DFT results

HfZr$_2$S$_6$ (space group #71)
functional: DFT (PBE)
E$_f$: -1.25 eV/atom

MgZrBi2 (space group R-3m)
functional: MACE-MPA-0 (machine-learned potential)
E$_f$: -0.16 eV/atom

GaCu$_2$InO$_4$ (space group #12)
functional: DFT-LDA
E$_f$: -1.39 eV/atom

BiAlO$_3$ (space group #160)
functional: DFT (PBEsol)
E$_f$: -1.77 eV/atom